DFT results

## HfVSi (P-62m, hexagonal)
PET-OMat-S (machine-learned potential) results
remark: without LO-TO splitting
highest zone-center phonon frequency: 446 cm-1

## ZnSiO3 (Ibam), +2% uniaxial strain along [001]
DFT (PBEsol) results
remark: without LO-TO splitting
highest zone-center phonon frequency: 1067 cm-1

## CsNa2As (Fm-3m)
DFT-LDA results
remark: without LO-TO splitting
highest zone-center phonon frequency: 147 cm-1

## Cu2HgSnS2Se2 (C2, monoclinic)
PET-OMAD-S (machine-learned potential) results
remark: without LO-TO splitting
highest zone-center phonon frequency: 312 cm-1

## CoAu2Sn2 (P3m1, trigonal)
PET-OMat-S (machine-learned potential) results
remark: doubtful: it relaxed to a cell whose proportions differ from the given one's by over 8%; without LO-TO splitting
highest zone-center phonon frequency: 205 cm-1

## Cu2RhF6 (R-3, rhombohedral)
rVV10 results
remark: without LO-TO splitting
highest zone-center phonon frequency: 487 cm-1

## AgInVF6 (F-43m)
PET-OMat-S (machine-learned potential) results
remark: without LO-TO splitting
highest zone-center phonon frequency: 540 cm-1

## NbAl3CN3 (P3m1, trigonal)
PET-OMat-S (machine-learned potential) results
remark: without LO-TO splitting
highest zone-center phonon frequency: 748 cm-1

## YLuBi2 (P4/mmm, tetragonal)
DFT-LDA results
remark: without LO-TO splitting
highest zone-center phonon frequency: 164 cm-1

## ordered LaAgZn0.5Cd0.5 (P-3m1, trigonal)
MACE-MPA-0 (machine-learned potential) results
remark: without LO-TO splitting
highest zone-center phonon frequency: 131 cm-1

## tantalum dioxide (I4_1/a, tetragonal), sheared by +1.5% between the [110] and [001] axes
r2SCAN meta-GGA results
remark: without LO-TO splitting
highest zone-center phonon frequency: 791 cm-1

## In2BiS (P4/mmm, tetragonal)
PET-OMat-S (machine-learned potential) results
remark: without LO-TO splitting
highest zone-center phonon frequency: 148 cm-1

## LaYFe2CGe2 (Cm, monoclinic)
PET-OMat-S (machine-learned potential) results
remark: without LO-TO splitting
highest zone-center phonon frequency: 842 cm-1

## Y3Ni3Mg2N2 (R-3m, rhombohedral)
DFT (PBEsol) results
remark: without LO-TO splitting
highest zone-center phonon frequency: 561 cm-1

## PdSiS (Pca2_1, orthorhombic)
DFT (PBEsol) results
remark: without LO-TO splitting
highest zone-center phonon frequency: 437 cm-1

## SnSeHBr (R3m, rhombohedral)
DFT-LDA results
remark: without LO-TO splitting
highest zone-center phonon frequency: 700 cm-1

## MnCoAl4O8 (F-43m, cubic)
PET-OMat-S (machine-learned potential) results
remark: not the ground state; without LO-TO splitting
highest zone-center phonon frequency: 756 cm-1

## LaB2C (R-3m, rhombohedral)
DFT (PBEsol) results
remark: without LO-TO splitting
highest zone-center phonon frequency: 1360 cm-1

## Sr2LaRuO6 (P4/mmm, tetragonal)
SevenNet-0 (machine-learned potential) results
remark: without LO-TO splitting
highest zone-center phonon frequency: 690 cm-1

## Sr4CaHg (P4/mmm, tetragonal)
DFT (PBEsol) results
remark: without LO-TO splitting
highest zone-center phonon frequency: 128 cm-1

## Al2Ga2SnO8 (C2/m, monoclinic)
MACE-MPA-0 (machine-learned potential) results
remark: without LO-TO splitting
highest zone-center phonon frequency: 783 cm-1

## ZrVNi2Ge4 (P4mm)
SevenNet-l3i5 (machine-learned potential) results
remark: without LO-TO splitting
highest zone-center phonon frequency: 281 cm-1

## L21 UNi2In, +3.6% biaxial strain parallel to (001), zero out-of-plane strain
SevenNet-l3i5 (machine-learned potential) results
remark: without LO-TO splitting
highest zone-center phonon frequency: 138 cm-1

## PbGe3C2 (P3m1, trigonal)
PET-OMat-S (machine-learned potential) results
remark: without LO-TO splitting
highest zone-center phonon frequency: 641 cm-1

## SrYKSe3 (Cmcm, orthorhombic)
PET-OMAD-S (machine-learned potential) results
remark: without LO-TO splitting
highest zone-center phonon frequency: 208 cm-1

## CuAu2Sn4 (C2/m, monoclinic)
MACE-MPA-0 (machine-learned potential) results
remark: without LO-TO splitting
highest zone-center phonon frequency: 171 cm-1

## Ti4TaGe5 (P4/mmm)
PET-OMat-S (machine-learned potential) results
remark: without LO-TO splitting
highest zone-center phonon frequency: 271 cm-1

## Sc2PdSb3 (P-4m2, tetragonal)
PET-OMat-S (machine-learned potential) results
remark: without LO-TO splitting
highest zone-center phonon frequency: 191 cm-1

## Y6Al2O (Fm-3m, cubic)
MACE-MPA-0 (machine-learned potential) results
remark: without LO-TO splitting
highest zone-center phonon frequency: 288 cm-1

## Cd2SnSe3 (P-3m1, trigonal)
MACE-MPA-0 (machine-learned potential) results
remark: without LO-TO splitting
highest zone-center phonon frequency: 153 cm-1

## hexagonal tantalum diboride, uniaxial [11-20] strain of +1.2%
PET-MAD-S 1.6 (machine-learned potential) results
remark: without LO-TO splitting
highest zone-center phonon frequency: 832 cm-1

## Rh7Ag (Fm-3m, cubic)
PET-OMAD-S (machine-learned potential) results
remark: without LO-TO splitting
highest zone-center phonon frequency: 258 cm-1